Task: estimate the r2SCAN result for an interstitial Ag atom (Ag_i) in α-quartz germanium(IV) oxide (in the lowest-energy configuration along its migration path) (remark: not checked against measurements).
Answer: lowest diagonal component of the elastic dipole tensor in its principal axes, for charge state +1 and a Fermi level at the valence band edge (positive if it swells the crystal) 1.3 eV, intermediate principal double-force moment of the defect (elastic dipole, positive = expansive), charge +1, Fermi level at the top of the valence band 3.9 eV and highest principal component of the elastic dipole tensor, P_max (charge state +1, Fermi level at the valence band maximum, positive for expansion of the host) 8.3 eV

Task: estimate the transition-state theory on rev-vdW-DF2//r²SCAN+rVV10 result for the reaction O-H* + O-Ti(OiPr)3* → (O)2Ti(OiPr)2* + iPrOH (later ligand exchange; following O-H* + Ti(OiPr)4 → O-Ti(OiPr)3* + iPrOH; the grafted Ti is bonded to two O of the surface) on hydroxylated m-HfO2(-111) with 2.3 terminal and 2.3 bridging OH groups per nm² (1.31 nm² supercell) (remark: r2SCAN+rVV10 missed its lab check on barriers; a higher saddle may lie on the way; a lower path may exist; the products lie above the transition state).
Answer: log10 of the rate constant in s⁻¹ at 100 °C -5.9, log10 of the rate constant in s⁻¹ at 200 °C -2.0, log10 of the rate constant in s⁻¹ at 300 °C 0.5 and log10 of the rate constant in s⁻¹ at 400 °C 2.3

Task: estimate the r²SCAN+rVV10 result for one Nb atom on free-standing monolayer 1T-PtSe2 with two Se vacancies, one in each face and as close as they can be (at the transition state for passing through).
Answer: energy required to deform the sheet 1.93 eV

Q: What does HSE06 ΔSCF on r²SCAN+rVV10 geometries give for an N atom (in C8H26HfN4; bonded to H, 2 C and Hf; donating an H bond to O; one of 2 alike) of reacted Hf(NMe2)4 (turned into C8H26HfN4 (with H2 from the slab, on O)) on a-Ta2O5 with OH coverage of 4.7 nm⁻² (at a coverage of 0.79/nm²) (remark: its lab check passed, but had no case like this; one small patch, and a learned potential made the glass; the surface is metastable, as it has a lower form; other products may be lower)?
A: The N 1s core ionization energy (relative to the vacuum level of the surface with no adsorbate, calibrated using one experimental peak) is 404.95 eV.